Computed values

1. Nb2SbO6 in C2/c, Mössbauer signal from 121Sb nuclei: DFT-r2SCAN Sb isomer shift relative to InSb -5.00 mm/s, quadrupole coupling eQV_zz at the Sb site 15.50 mm/s, electric field gradient Vzz at Sb -35.4 ×10²¹ V/m², EFG asymmetry parameter η at the Sb site 0.42
2. Sr6PtSb2 in P-62m, Mössbauer signal from 121Sb nuclei: r2SCAN+rVV10 Sb isomer shift relative to InSb 1.33 mm/s, quadrupole coupling eQV_zz at the Sb site 0.12 mm/s, electric field gradient Vzz at Sb -0.27 ×10²¹ V/m², EFG asymmetry parameter η at the Sb site 0.00
3. MoMnSb in F-43m, Mössbauer signal from 121Sb nuclei: DFT-r2SCAN Sb isomer shift relative to InSb 3.22 mm/s, quadrupole coupling eQV_zz at the Sb site -0.04 mm/s, electric field gradient Vzz at Sb 0.091 ×10²¹ V/m², EFG asymmetry parameter η at the Sb site 0.00
4. PdPt5Sb2 in Pbam, Mössbauer signal from 121Sb nuclei: DFT-r2SCAN Sb isomer shift relative to InSb 0.78 mm/s, quadrupole coupling eQV_zz at the Sb site 3.10 mm/s, electric field gradient Vzz at Sb -7.08 ×10²¹ V/m², EFG asymmetry parameter η at the Sb site 0.56
5. RhSbTe4 in P2/m, Mössbauer signal from 121Sb nuclei: r2SCAN+rVV10 Sb isomer shift relative to InSb -2.95 mm/s, quadrupole coupling eQV_zz at the Sb site -3.06 mm/s, electric field gradient Vzz at Sb 6.98 ×10²¹ V/m², EFG asymmetry parameter η at the Sb site 0.78
6. Cs4Rb2BiSb in P-6m2, Mössbauer signal from 121Sb nuclei: r2SCAN+rVV10 Sb isomer shift relative to InSb 0.72 mm/s, quadrupole coupling eQV_zz at the Sb site -0.20 mm/s, electric field gradient Vzz at Sb 0.46 ×10²¹ V/m², EFG asymmetry parameter η at the Sb site 0.00
7. La2Pd2Pt5Sb in P4/mbm, 121Sb Mössbauer spectrum: DFT-r2SCAN Sb isomer shift relative to InSb 0.92 mm/s, quadrupole coupling eQV_zz at the Sb site -5.71 mm/s, electric field gradient Vzz at Sb 13.0 ×10²¹ V/m², EFG asymmetry parameter η at the Sb site 0.00
8. Rb5SbO4Cl2 in Amm2, 121Sb Mössbauer spectrum: r2SCAN+rVV10 Sb isomer shift relative to InSb 6.10 mm/s, quadrupole coupling eQV_zz at the Sb site 1.07 mm/s, electric field gradient Vzz at Sb -2.44 ×10²¹ V/m², EFG asymmetry parameter η at the Sb site 0.37
9. K3AcSb2Se6 in C2/m, Mössbauer signal from 121Sb nuclei: r2SCAN+rVV10 Sb isomer shift relative to InSb -8.40 mm/s, quadrupole coupling eQV_zz at the Sb site 0.49 mm/s, electric field gradient Vzz at Sb -1.12 ×10²¹ V/m², EFG asymmetry parameter η at the Sb site 0.05
10. Mn3Sb2O4Br4 in Cmce, 121Sb Mössbauer spectrum: r2SCAN+rVV10 Sb isomer shift relative to InSb -3.87 mm/s, quadrupole coupling eQV_zz at the Sb site 17.70 mm/s, electric field gradient Vzz at Sb -40.4 ×10²¹ V/m², EFG asymmetry parameter η at the Sb site 0.57
11. AgBi2SbS5 in Cmc21, Mössbauer signal from 121Sb nuclei: r2SCAN+rVV10 Sb isomer shift relative to InSb -6.01 mm/s, quadrupole coupling eQV_zz at the Sb site 6.74 mm/s, electric field gradient Vzz at Sb -15.4 ×10²¹ V/m², EFG asymmetry parameter η at the Sb site 0.16
12. LaPd4Sb in Cmmm, Mössbauer signal from 121Sb nuclei: DFT-r2SCAN Sb isomer shift relative to InSb 2.58 mm/s, quadrupole coupling eQV_zz at the Sb site 2.34 mm/s, electric field gradient Vzz at Sb -5.33 ×10²¹ V/m², EFG asymmetry parameter η at the Sb site 0.65
13. double perovskite Ca2CrSbO6, Mössbauer signal from 121Sb nuclei: DFT-r2SCAN Sb isomer shift relative to InSb 8.40 mm/s, quadrupole coupling eQV_zz at the Sb site 0.64 mm/s, electric field gradient Vzz at Sb -1.47 ×10²¹ V/m², EFG asymmetry parameter η at the Sb site 0.47
14. Cs2CuSb in Cmcm, Mössbauer signal from 121Sb nuclei: r2SCAN+rVV10 Sb isomer shift relative to InSb 1.27 mm/s, quadrupole coupling eQV_zz at the Sb site 1.05 mm/s, electric field gradient Vzz at Sb -2.39 ×10²¹ V/m², EFG asymmetry parameter η at the Sb site 0.47
15. Mg14MnSb in P-6m2, Mössbauer signal from 121Sb nuclei: DFT-r2SCAN Sb isomer shift relative to InSb -0.94 mm/s
16. Sn6SbAs2Te3 in C2/m, Mössbauer signal from 121Sb nuclei: r2SCAN+rVV10 Sb isomer shift relative to InSb -0.93 mm/s, quadrupole coupling eQV_zz at the Sb site -0.60 mm/s